compound & symmetry & system & method & remark & result \\
\hline
reaction Rh(C2H4)2(acac)* + O* → Rh(C2H4)2* + CH3C(O)2CHC(CH3)O* on Rh(211) precovered with 7.9 O per nm² & - & 1.78 nm² cell, acac: acetylacetonate & optB88-vdW//rev-vdW-DF2 & the same calculation in rev-vdW-DF2 missed its lab check on clean surfaces' barriers; the barrier may be too high, as the path starts above the reactants' lowest state; only an estimate, as no saddle converged; it binds differently on the clean surface; the clean surface's cell may differ in width; the clean surface's value is doubtful & ΔΔE_TS (covered − clean, each vs. gas phase) 3.91 eV \\
bcc Ta & - & Pd–vacancy pair moving on the Ta sublattice, path: the lowest for long-range travel & DFT-PBEsol & this method missed its lab check & migration volume (positive if pressure raises the barrier) 1.8 Å3; dE_m/dε for in-plane biaxial strain, (110) plane (ε > 0 in tension, min. over orientations) -40 meV/%; highest slope of migration energy vs. tensile biaxial strain in the (110) plane among hop orientations -4 meV/%; strain coefficient of the migration energy under uniaxial tension along [100] -6 meV/% \\
amorphous ternary oxide containing indium and gallium in a mole ratio of 2 to 1 & - & Ga atom (bonded to 6 O at 1.86 to 2.17 Å), non-defective cell, melt-quench realization 8 & LAK on r2SCAN geometries & such values missed their lab check; a learned potential made the glass & C_Q (e²qQ/h) of ⁷¹Ga -26.7 MHz \\
phosphorus-doped InSb (F-43m) with a dopant concentration of 4.5×10²⁰ atoms/cm³ (3.12% of the antimony replaced) & - & regular array of uncharged dopant atoms, r2SCAN+rVV10-optimized cell of the undoped host, spin-orbit effects omitted & LAK on r2SCAN geometries & not checked against measurements & impurity potential seen by electrons 0.74 eV from E$_{C}$ at a crystal momentum transfer of 0.83 Å⁻¹ (rms matrix element × V$_{cell}$) 130 eV Å³ \\
the aqueous cleavage of the Sn-O bond of Sn(OH)3-OSn(OH)3 (a cluster model of SnO2) by F⁻ & - & 6 further explicit waters, etchant at 1 mol/L, a path on which the metal first binds the new group & LC-ωPBE-D3(BJ)/SMD//B3LYP-D4 & this method missed its lab check; rough, as its top isn't a saddle; the metal has fewer neighbors than in many solids, so may react far more easily than its film; the metal may hold too few waters; ωB97M-V's barriers on metals are below measured ones; forms with a further bridge, which can be much lower, were left out & largest free energy barrier at 25 °C measured from the reactants or any preceding minimum 44.9 kJ/mol; log10 of the pseudo-first-order Eyring rate constant per bond in s⁻¹ at 25 °C and 1 mol/L etchant 4.9 \\
oxygen-doped AlP (F-43m) with a dopant concentration of 3.8×10²⁰ atoms/cm³ (1.56% of the phosphorus replaced) & - & neutral dopants in a periodic supercell, lattice constants fixed at the undoped r2SCAN values, 3m site symmetry, without SOC & LAK on r2SCAN geometries & not checked against measurements & calculated ⟨E⟩ − E$_{v}$ of the majority-spin impurity band in the bandgap 1.44 eV; calculated E$_{bottom}$(in-gap impurity band, majority spin) − E$_{V}$ 1.30 eV; calculated highest energy of the dopant-induced gap band in the majority spin channel with respect to the VBM 1.49 eV; fractional occupation of the majority-spin impurity band in the band gap 100 %; O character of the majority-spin in-gap impurity band 13 %; weight of the majority-spin in-gap impurity band on the neighbors of O 38 % \\
Ga vacancy-H complex in the near-interface region of Al$_{2}$SiO$_{5}$ on (0001) GaN & - & distance from interface 1 3.5 Å, within GaN, (0001) Ga-face in contact with Al$_{2}$SiO$_{5}$ & DFT-r2SCAN & one site in one model; the defect moves or rebonds away from this site; includes a wider rearrangement of the stack; an unsure charge correction; the same calculation in HSE06 missed its lab check & +4/+3 trap level above the GaN valence band edge 0.09 eV; +3/+2 trap level above the GaN valence band edge 1.11 eV; +3/-1 trap level above the GaN valence band edge 1.00 eV \\
amorphous In-Ga-Zn oxide (In:Ga:Zn = 1:1:2) & - & O atom (bonded to 2 Ga and 1 Zn; 3.96 Å from the defect) at an O vacancy holding one H (charge -1; as H on metal; the missing O was bonded to 2 Ga and 1 Zn; nearest metals Ga at 1.5 Å, Ga at 1.7 Å, Zn at 2.1 Å, Zn at 3.2 Å and Zn at 3.4 Å) & DFT-r2SCAN & not checked against measurements; a learned potential made the glass; metals trap two of the electrons, and in HSE06 such forms are almost never as stable as charge +1; without the cell's charged background, about 0.2 eV higher per unit of positive charge; with the core hole its sign may differ & ΔE$_{B}$(O 1s, initial state) with respect to the pristine-film O average 0.20 eV; initial-state contribution to the O 1s binding energy shift, referenced to the same atom with no defect present -0.07 eV \\
amorphous ternary oxide containing indium and zinc in a mole ratio of 2 to 1 & - & O atom (bonded to 3 In; 2.65 Å from the defect) at interstitial H (charge -1; as a hydroxyl; nearest metals In at 2.6 Å, In at 2.8 Å, In at 2.8 Å, In at 2.8 Å and In at 3.2 Å) & LAK on r2SCAN geometries & such values missed their lab check; a learned potential made the glass; it may ionize in a larger cell; metals trap two of the electrons, and in HSE06 such forms are almost never as stable as charge +1; includes a lasting rearrangement of the glass & nuclear quadrupole coupling constant C_Q of ¹⁷O 4.34 MHz \\
Si3N4 on the polar faces of Al0.25Ga0.75N & - & Ga atom (bonded to 3 N at 1.88 to 1.89 Å; 0.0 Å from the defect's centre; 1.1 Å into the Al0.25Ga0.75N from the interface at the metal face (0001) of Al0.25Ga0.75N) at a Ga dangling bond (backed by three N) (charge +1; 1.1 Å into the Al0.25Ga0.75N from the interface at the metal face (0001) of Al0.25Ga0.75N) in a stack & r2SCAN ΔSCF on HSE06 geometries & atoms' shifts narrowly missed their lab check; one small model of the interface & Ga 2p core-level shift (CLS) referenced to the same atom in the defect-free cell 1.33 eV \\
amorphous ternary oxide containing gallium and zinc in a mole ratio of 1 to 5 & - & O atom (bonded to 2 Ga and 1 Zn; 3.01 Å from the defect) at an O vacancy holding one H (charge -1; as H on metal; the missing O was bonded to 2 Ga and 1 Zn; nearest metals Ga at 1.4 Å, Ga at 1.6 Å, Zn at 1.7 Å, Zn at 3.2 Å and Zn at 3.3 Å) & DFT-r2SCAN & not checked against measurements; a learned potential made the glass; it may ionize in a larger cell; metals trap two of the electrons, and in HSE06 such forms are almost never as stable as charge +1; without the cell's charged background, about 0.2 eV higher per unit of positive charge; with the core hole its sign may differ & ΔE$_{B}$(O 1s, initial state) with respect to the pristine-film O average -0.31 eV; initial-state contribution to the O 1s binding energy shift, referenced to the same atom with no defect present -0.33 eV \\
isolated Pd(ads) at step B (triangular microfacet) of Zn(0001) & - & - & transition-state theory on r2SCAN+rVV10 & this method missed its lab check on barriers; the adatom is metastable, as it's lower once it enters or rearranges the surface; the prefactor is assumed, and may be tenfold off & edge-diffusion jump rate per path along the base of the step at 25 °C 7.5e+09 s⁻¹; edge-diffusion jump rate per path along the base of the step at 100 °C 2.2e+10 s⁻¹; edge-diffusion jump rate per path along the base of the step at 250 °C 7.8e+10 s⁻¹ \\
cubic InAl$_{3}$P$_{4}$ (indium aluminum phosphide) & P$\bar{4}$3m, cubic & Ce on the In site ($\mathrm{Ce_{In}}$), ordered phase of the alloy, optimal growth conditions for incorporation, chemical potentials of -2.81 eV (Ce) and 0 eV (In) relative to their elemental references & r2SCAN with HSE06 band edges & not checked against measurements & E$_{form}$ at the VBM (q = +1) 2.04 eV; E$_{form}$ at the VBM (q = 0) 2.64 eV; formation energy (E$_{F}$ = E$_{g}$/2) 2.64 eV \\
bare Au(111) & - & ordered monolayer of the alcohol C12H26O (R-OH → RO* + ½ H2, R = dodecyl), 5.49 molecules per nm², 2 per cell & r2SCAN+rVV10 on rev-vdW-DF2 geometries & this kind of calculation missed its lab check; such changes were mostly too negative; without the herringbone reconstruction & work function shift relative to the uncoated surface -0.59 eV \\
Ba- and W-codoped o-HfO$_{2}$ (Pca2₁), Ba at 3.12% and W at 3.12% of the cation sublattice & - & fully relaxed, one Hf$_{30}$BaWO$_{64}$ SQS, uniform switching through the tetragonal P4_2/nmc structure & HSE06 on r2SCAN+rVV10 geometries & the tetragonal structure is distorted & calculated bandgap energy (at the transition state) 4.29 eV \\
the reaction Ti(cyclo[CCHCHCHCH])(Cp)* → Ti(Cp)* + cyclo[CCHCHCHCH]* on N/Ti-terminated TiN(100) & - & - & optB88-vdW//rev-vdW-DF2 & the same calculation in rev-vdW-DF2 missed its lab check & activation energy from the adsorbed reactant 1.63 eV \\
gas-phase dissociative ionization e⁻ + Zr(NMe2)3(O2CH) → Zr(NMe2)3 + O2CH⁺ (rearranged) + 2 e⁻ & - & - & ωB97M-V//ωB97X-D3(BJ) & not checked against measurements & E$_{th}$ (thermochemical, 0 K) 13.23 eV \\
fluorinated α-Al$_{2}$O$_{3}$(0001), θ(F) = 15.3 nm⁻² & - & ligand transfer F* + AlH(CH3)2 → H* + AlF(CH3)2, which hands H to a top Al atom (originally bonded to 3 O and 3 F), 1.37 nm² supercell & RPBE//r2SCAN+rVV10 & r2SCAN+rVV10 missed its lab check on barriers; a lower path may exist & barrier height measured from the adsorbed state 1.84 eV; energy of the transition state relative to the isolated reactants 2.07 eV; barrier for the reverse step, starting from the adsorbed products 1.95 eV; overall activation energy with desorption included, taken as the largest climb from any state to a later one 2.07 eV \\
splitting of surface-bound CH$_{3}$Cl into surface-bound CH$_{3}$ and one chlorine adatom on the molybdenum/silicon-terminated (110) face of tetragonal MoSi$_{2}$ & - & - & harmonic transition-state theory on r2SCAN+rVV10//rev-vdW-DF2 & the same calculation in rev-vdW-DF2 missed its lab check on barriers & log10 of the forward rate constant in s⁻¹ at 200 °C 7.8; log10 of the forward rate constant in s⁻¹ at 300 °C 8.9; log10 of the forward rate constant in s⁻¹ at 400 °C 9.8; log10 k$_{b}$ (s⁻¹ per site, unit coverages) at 300 °C -1.2; log10 γ at 300 °C, γ = reaction probability per gas-surface collision -0.2 \\
ZnO (zinc oxide) & - & Rh on the Zn site ($\mathrm{Rh_{Zn}}$), charge +2, spin 1/2, about Cs symmetry, nucleus: Zn with 4 O at 1.92 to 2.09 Å, 3.0 Å from the atom with the most spin, mean of 2 alike & r2SCAN on HSE06 geometries & - & ⁶⁷Zn quadrupolar coupling constant C$_{Q}$ 30.7 MHz; ∫(ρ↑ − ρ↓) dV over the atom's Voronoi cell -0.001 electrons \\
adsorbate-free Ir(111) & - & band of the Al-Cl stretch of Cl bonded to Al (one mode per cell) at the reacting site after the step AlCl3 → AlCl2* + Cl*, 1.0 nm² surface cell & DFT-PBEsol & such values missed their lab check in r2SCAN+rVV10; the product may have lower forms & harmonic frequency ω 556 1/cm \\
reactant complex for gas-phase oxidative addition of PH$_{3}$ to Rh(CH$_{2}$CHCH$_{2}$)(CO)$_{2}$ to give RhH(CH$_{2}$CHCH$_{2}$)(PH$_{2}$)(CO)$_{2}$ & - & multiplicity: singlet & ωB97X-D3(BJ) & - & P-H bond length (bond that breaks during the reaction) 1.42 Å; phosphorus-hydrogen bond order from Mayer analysis for the bond that the reaction breaks 0.95; Rh–P separation for the bond created by the reaction 2.35 Å; Rh–P Mayer BO (bond made in the reaction) 0.68; Rh–H separation for the bond created by the reaction 3.26 Å; Rh–H Mayer BO (bond made in the reaction) 0.00 \\
product complex (PC) for the ligand exchange TiH$_{2}$Cl$_{2}$(g) + SiH$_{4}$(g) → TiH$_{3}$Cl(g) + SiH$_{3}$Cl(g) & - & multiplicity: singlet & ωB97X-D3(BJ) & - & Si–Cl separation for the bond created by the reaction 2.10 Å; Si–Cl Mayer BO (bond made in the reaction) 0.98 \\
isolated Bi(ads) at step B (triangular microfacet) of Pd(111) & - & - & r2SCAN+rVV10 & this method missed its lab check on barriers; the program warned about an electronic state; the slab's magnetism may be an artefact & hopping barrier for interlayer transport down the step, measured from the upper-edge site 0.891 eV; ΔE$_{ES}$ for the hopping mechanism, E$_{TS}$(descent) − E$_{TS}$(terrace) 0.841 eV \\
hexagonal SiC & P6$_{3}$mc, hexagonal & knocked-on carbon atom, 4H polytype, PKA on one of the inequivalent sites with 4 Si nearest neighbors, 192-atom supercell at 0 K, recoil along [-1 0.52 0.48 0.73], 45° from the direction to a bonded neighbor, impact parameter 0.9 Å with the Si atom 4.3 Å ahead, single trajectory at a PKA energy of 27.1 eV & r2SCAN molecular dynamics & - & ΔE$_{pot}$ at 269.86 fs (relative to the pristine crystal) 17.06 eV; ΔE$_{pot}$ at 407.57 fs (relative to the pristine crystal) 14.93 eV \\
amorphous ternary oxide containing indium and zinc in a mole ratio of 1 to 2 & - & O atom (bonded to 1 In and 3 Zn; 3.86 Å from the defect) at an O vacancy holding two H (charge +2; as one H on metal and a hydroxyl; the missing O was bonded to 1 In and 3 Zn; nearest metals Zn at 1.7 Å, In at 1.9 Å, Zn at 2.2 Å, Zn at 2.7 Å and In at 3.3 Å) & DFT-r2SCAN & such values missed their lab check; a learned potential made the glass & nuclear quadrupole coupling constant C_Q of ¹⁷O 3.71 MHz; quadrupole asymmetry parameter η 0.30 \\
α-cristobalite SiO2(101) with 4.9 single silanols per nm² & - & band of the rock of CH3 bonded to Si (the highest in wavenumber of 3 such; 3 modes per cell) at the reacting site before the step O-SiMe3* + MoO2Cl2 → O-MoO2Cl* + SiMe3Cl (earlier: SiMe3(NMe2) binds at O-H and loses NMe2 as HNMe2), 1.6 nm² cell & DFT-PBEsol & such values missed their lab check in r2SCAN+rVV10 & intensity-weighted average harmonic wavenumber 830 1/cm \\
BaTiO$_{3}$ (perovskite, 8 f.u.) with Na-for-Ba substitution (×2) and O vacancy (×1) & - & most stable configuration found, stress-free, Pm symmetry, pseudocubic setting (a ≤ b ≤ c) & DFT-PBEsol & not checked against measurements & unit cell parameter a 3.903 Å; unit cell parameter b 3.972 Å; c 4.022 Å; V/Z 62.35 Å3; mean bridging-anion bond angle between neighbouring octahedra 170.9 °; largest departure of a unit-cell angle from 90° 0.2 ° \\
the aqueous equilibrium [TiO(H2O)5]²⁺ + C2H4O3 ⇌ [Ti(C2H3O3)(OH)(H2O)4]²⁺ + H2O & - & ligand, in any protonation state: glycolate & r2SCAN-D4/SMD//B3LYP-D4 with 12 explicit outer waters & not checked against measurements, and ωB97M-V/SMD's mean absolute error on binding constants is 2.5 log units & log K at 25 °C 3.2 \\
Ga vacancy near the SiO$_{2}$ interface on both polar faces of GaN & - & 3.9 Å deep in GaN from interface 2, the N-polar (000$\bar{1}$) face of GaN in contact with SiO$_{2}$, 4-fold N coordinated & DFT-HSE06 & one site in one model; this method missed its lab check & position of the vertical -1 → -2 level above the top of the valence band of GaN 2.42 eV; E$_{relax}$ after vertical transition (-1 → -2) 0.65 eV; position of the vertical -2 → -1 level above the top of the valence band of GaN 1.20 eV; E$_{relax}$ after vertical transition (-2 → -1) 0.57 eV; mass-weighted structural difference between the equilibrium geometries in charge states -1 and -2 1.9 amu^½ Å \\
amorphous 1:3:6 indium-gallium-zinc oxide & - & Zn atom (bonded to 4 O and 1 H; to 4 O without the defect; 1.84 Å from the defect) at interstitial H (charge -1; as H on metal; nearest metals Zn at 1.6 Å, Zn at 1.8 Å, Zn at 2.6 Å, Ga at 2.9 Å and Ga at 3.4 Å) & DFT-r2SCAN & such values missed their lab check; a learned potential made the glass; usually not the lowest form at this charge; includes a lasting rearrangement of the glass & zinc-67 quadrupolar coupling C_Q 31.0 MHz; quadrupole asymmetry parameter η 0.03 \\
Sc adatom on a free-standing GaS monolayer containing a single top-layer S vacancy & - & - & HSE06+rVV10 on r2SCAN+rVV10 geometries & the same calculation in r2SCAN+rVV10 missed its lab check; a lower state that displaces an atom of the sheet isn't counted & binding strength at the deepest site, measured from the isolated atom (positive if bound) 3.48 eV; most favorable site energy, adatom on the perfect sheet as reference -2.66 eV \\